Simulation summary

* SiH2I2 + (CH3)3CNH2 → SiH2INHC(CH3)3 + HI (gas-phase protonolysis): ωB97X-D3(BJ) length of the reacting Si–I bond in the first reactant 2.41 Å, MBO of the reacting Si–I bond in reactant 1 1.18, q(Si) (Hirshfeld, reactant 1) 0.24 e, H–N bond length (reacting bond, second reactant) 1.02 Å, MBO(H–N) for the reacting bond in the second reactant 0.99